Task: estimate the r²SCAN result for Sc2Ba3O5Se (P4/mmm, tetragonal) (600 K).
Answer: median free path (heat carriers) 3.2 nm, median speed (heat carriers) 2.5 km/s and median lifetime (heat carriers) 2.3 ps

Task: estimate the r2SCAN+rVV10 result for ordered CaTe0.8Se0.2 (Immm, orthorhombic) (600 K).
Answer: median free path (heat carriers) 25 nm, median speed (heat carriers) 2.1 km/s and median lifetime (heat carriers) 11 ps

Task: estimate the r2SCAN+rVV10 result for SnY2Se4 (C2/m, monoclinic) (300 K).
Answer: median free path (heat carriers) 9.6 nm, median speed (heat carriers) 1.8 km/s and median lifetime (heat carriers) 5.3 ps

Q: What does r²SCAN give for Ho2O2CN2 (P-3m1, trigonal) (600 K)?
A: The median free path (heat carriers) is 12 nm, the median speed (heat carriers) is 2.6 km/s and the median lifetime (heat carriers) is 4.2 ps.

Task: estimate the r²SCAN result for Al4Sr9Ba3O16F4 (P422, tetragonal) (300 K).
Answer: median free path (heat carriers) 15 nm, median speed (heat carriers) 2.9 km/s and median lifetime (heat carriers) 5.0 ps

Q: What does r2SCAN+rVV10 give for AsS2 (C2) (at 300 K)?
A: The median free path (heat carriers) is 14 nm, the median speed (heat carriers) is 1.9 km/s and the median lifetime (heat carriers) is 6.3 ps.

Q: What does r2SCAN+rVV10 give for ordered Hg0.5Cd0.5S (I-42d, tetragonal) (300 K)?
A: The median free path (heat carriers) is 5.2 nm, the median speed (heat carriers) is 1.3 km/s and the median lifetime (heat carriers) is 3.4 ps.

Task: estimate the r²SCAN result for IrAgF5 (C2/c, monoclinic) (300 K).
Answer: median free path (heat carriers) 3.2 nm, median speed (heat carriers) 1.7 km/s and median lifetime (heat carriers) 2.0 ps